Simulation summary

crystal; symmetry; case; theory; remark; result
beta-Ga2O3 (C2/m) containing 1.6×10²¹ tungsten atoms per cubic centimeter in place of 4.17% of its gallium atoms; -; periodic array of neutral dopants, site beside 6 O, at the undoped r2SCAN lattice, site symmetry m, no spin-orbit coupling; LAK on r2SCAN geometries; "the same calculation in HSE06 missed its lab check; dopant states pin the Fermi level, so the carrier count is an estimate"; theoretical Eg(doped) − Eg(undoped), taken between host-like band edges 0.148 eV
antipolar orthorhombic (Pbca) ZrO2 with Cr on 6.25% of the cation sites and compensating vacancies on 1.56% of the O sites; -; stress-free, one quasi-random Zr30Cr2O63 cell; DFT (LDA); not checked against measurements; energy relative to the polar o-phase (Pca2_1) -4.6 meV per formula unit
the reaction CHOH* → CH* + OH* on N/Ti-terminated TiN(100); -; -; r2SCAN+rVV10//rev-vdW-DF2; not checked against measurements; energy change of the surface reaction, each species adsorbed on its own -0.80 eV
an adatom of Hf on free-standing monolayer 2H-MoTe2; -; -; r2SCAN+rVV10 with spin–orbit coupling; "the same atoms are lower as another defect; such values missed their lab check"; "(+1/0) donor level above the valence band 0.61 eV; (+1/0) donor level below the conduction band 0.43 eV; CTL (+1/0) w.r.t. vacuum -4.33 eV; (0/-1) acceptor level above the valence band 1.23 eV; (0/-1) acceptor level below the conduction band -0.20 eV; CTL (0/-1) w.r.t. vacuum -3.71 eV"
cubic diamond (C); -; Pd on a lattice site (Pd_C); r2SCAN with HSE06 band edges; "less sure for a partly filled d or f shell; the host's gap may be too narrow"; "(+1/0) donor level above the valence band 2.47 eV; (+1/0) donor level below the conduction band 2.83 eV; (0/-1) acceptor level above the valence band 3.49 eV; (0/-1) acceptor level below the conduction band 1.81 eV"
hydroxylated α-Al2O3(0001) with 15.3 × 10¹⁴ bridging OH cm⁻², after replacing 0.7 × 10¹⁴ OH cm⁻² by Br; -; 1.37 nm² cell; r2SCAN+rVV10; -; "E_VBM − E_vac for the upper half of the slab -6.27 eV; local LUMO energy in the slab's upper half (vacuum level as zero) -0.89 eV"
gaseous NbBr2; -; name: niobium dibromide; ωB97M-V//ωB97X-D3(BJ); -; GS spin multiplicity 4
amorphous indium gallium zinc oxide with an atomic ratio of In:Ga:Zn = 1:2:1; -; "In atom (neighbours O at 2.09, 2.11, 2.18, 2.21 and 2.23 Å; nearest metal Ga at 2.88 Å; 2.44 Å from the defect) at an O vacancy (charge +1; the missing O was bonded to 3 In and 1 Ga; nearest metals In at 2.4 Å, In at 2.4 Å, In at 2.6 Å, Ga at 2.9 Å and Zn at 3.1 Å)"; HSE06 on r2SCAN geometries; "a learned potential made the glass; it may ionize in a larger cell; this form is never the stable one in HSE06"; "spin-up minus spin-down s-electron count in the atomic PAW sphere 0.020 electrons; p-orbital spin population in the atom's PAW sphere 0.006 electrons; d contribution to the atomic spin moment inside the PAW sphere 0.002 electrons"
GaN; -; Os substitutional on Ga (Os_Ga), net spin 1 μB at charge +2 and 0 μB at charge +1; HISS; such values missed their lab check; "relaxation energy in charge state +2, from the equilibrium geometry of charge state +1 0.57 eV; Huang–Rhys factor in charge state +2, starting from the geometry of charge state +1 11; 1D effective phonon energy ħΩ, charge +2, +2/+1 CCD 43 meV; relaxation energy in charge state +1, from the equilibrium geometry of charge state +2 0.59 eV; Huang–Rhys factor in charge state +1, starting from the geometry of charge state +2 12; 1D effective phonon energy ħΩ, charge +1, +2/+1 CCD 44 meV"
isolated neutral Al–Nb atom pair; -; lowest electronic state found; scalar-relativistic r2SCAN; -; "HOMO level at 1.8 Å separation -3.89 eV; HOMO level at 2 Å separation -4.00 eV; HOMO level at 2.2 Å separation -3.81 eV; HOMO level at 2.4 Å separation -3.70 eV"
Ru(0001), with a full layer of H in fcc hollows; -; "O atom (in H2O2; bonded to H and O; donating an H bond to O) of reacted O3 (split into H2O2 (with H2 from the slab, on Ru) and O (on Ru)), coverage 0.99 per nm²"; PBEsol ΔSCF on r2SCAN+rVV10 geometries; "not checked against measurements; other products may be lower"; core-level O 1s binding-energy shift (relative to O bonded to 2 O in gaseous O3, after adding the adsorbate-free surface's work function) -10.52 eV
amorphous InGaZnO4; -; "O atom (neighbours Ga at 1.86 Å (which has 5 O), Ga at 2.01 Å (5 O), In at 2.11 Å (5 O); H at 2.21 Å; 2.21 Å from the defect) at an O vacancy holding one H (charge -1; as H on metal; the missing O was bonded to 1 In, 1 Ga and 1 Zn; nearest metals In at 1.5 Å, Ga at 1.6 Å, Ga at 2.6 Å, Ga at 3.5 Å and Ga at 3.6 Å)"; DFT-r2SCAN; "such values missed their lab check; a learned potential made the glass; the structure isn't a minimum in HSE06; metals trap two of the electrons, and in HSE06 such forms are almost never as stable as charge +1; the sign means little, as η is near 1"; "C_Q(¹⁷O) -2.85 MHz; electric-field-gradient (EFG) asymmetry η 0.94"
gaseous AlMe2(NHMe); -; name: dimethyl(methylamido)aluminium; ωB97M-V without VV10//ωB97X-D3(BJ); -; electric dipole moment 0.46 D
cyclo-C(CH2CH3)CH2CH2CH2CHCH_ads at the Mo(111) surface; -; -; RPBE//rev-vdW-DF2; the same calculation in rev-vdW-DF2 missed its lab check; formation energy ΔEf with respect to gaseous CH4 and H2 7.87 eV
step SiI3N(C(CH3)(NCH(CH3)2))(CH(CH3)2)(ad) → SiI2N(C(CH3)(NCH(CH3)2))(CH(CH3)2)(ad) + I(ad) at the Ni-terminated (100) face of δ-phase Ni2Si (axis convention b < a < c); -; -; RPBE//rev-vdW-DF2; "not checked against measurements; a lower, chelated state may have been missed"; energy change of the surface reaction, each species adsorbed on its own -1.90 eV
alpha-quartz SiO2; P3221; P on Si's site next to interstitial O, charge +1, C1 symmetry, local vibrational mode: the highest of 2, shared by the defect's P and O, in a phonon gap; DFT-r2SCAN; -; "mode kinetic energy fraction on the defect O 0.47; fractional contribution to the kinetic energy of the mode from one oxygen atom located 1.47 Å from the defect oxygen 0.24; mode kinetic energy fraction on the defect P 0.12; normalized kinetic energy distribution (KED) weight in the mode for a neighboring O atom 1.52 Å away from the defect's P 0.03; polar angle θ of the displacement relative to c (defect O) 40 °"
first intermediate in the wet etching of silicon nitride by HF2⁻(aq), modeled as Si-N bond breaking in the SiF3-N(SiH3)2 cluster; -; "3 further explicit waters, etchant at 1 mol/L, associative path; at this point: adduct"; B3LYP-D4/C-PCM; -; Si–N distance to the leaving group 1.732 Å
Al/Al(111), single adatom at an A-type step with alternating Al and Co edge atoms; -; -; DFT-PBEsol; "the same calculation in r2SCAN+rVV10 missed its lab check on metal adatoms; the adatom is metastable, as it's lower once it enters or rearranges the surface; the clean slab's structure differs between functionals; the added element's arrangement is assumed"; adsorption energy at the base of the step, with respect to an isolated atom (negative means binding) -3.416 eV
product complex (PC) for the ligand exchange SnCl4(g) + Al(C2H5)3(g) → Sn(C2H5)Cl3(g) + Al(C2H5)2Cl(g); -; singlet; PBE0-D3(BJ)//ωB97X-D3(BJ); not checked against measurements; H(298 K) − ΣH(free reactants, 298 K) -177.8 kJ/mol
substitutional Cl at the O site in a-InGaZnO with In:Ga:Zn = 5:1:6; -; at an O site originally bonded to Zn at 1.90 Å, Zn at 1.93 Å, In at 2.09 Å; DD-PBE0; "a learned potential made the glass; not checked against measurements; one site in one model; the ion has left its site, so it's more like an interstitial near a neutral vacancy; includes a lasting rearrangement of the glass"; (+1/-1) transition level below the conduction band -0.85 eV
MoSi2(001) surface; I4/mmm, No. 139; outer planes as cut: Si/Mo/Si/Si at depths of 0.0/1.3/2.6/3.9 Å, axes: 3.2 × 3.2 × 7.9 Å; rev-vdW-DF2; not checked against measurements; surface energy γ 2.48 J/m2
amorphous In-Ga-Zn oxide (In:Ga:Zn = 5:1:3); -; "O atom (bonded to 3 In and 1 Zn; 3.56 Å from the defect) at an O vacancy (charge 0; the missing O was bonded to 2 In and 1 Zn; nearest metals In at 1.4 Å, In at 2.1 Å, Zn at 2.2 Å, In at 3.2 Å and Zn at 3.3 Å)"; HSE06 on r2SCAN geometries; "such values missed their lab check; a learned potential made the glass"; C_Q(¹⁷O) -1.36 MHz
Ru(C5H5)2 adsorbed on the clean Ti(0001) surface; -; coverage 0.84 per nm², intact; r2SCAN+rVV10; "partly dissociated, with a bond stretched by over 18%; may include a change of the slab's magnetic state; the slab's magnetism is unchecked; the slab's magnetism is probably much exaggerated; at best metastable, as a reacted form is lower in r2SCAN+rVV10"; "work function change upon adsorption -0.87 eV; modulus of the adsorbate's Hirshfeld-projected spin magnetic moment 0.48 μB"
dipolar dissociation (DD) channel e⁻ + GaFI2 → I⁻ + [GaFI]⁺ + e⁻ (gas phase); -; -; B2GP-PLYP-D3(BJ)//ωB97X-D3(BJ); not checked against measurements; 0 K thermochemical limit for the reaction 8.02 eV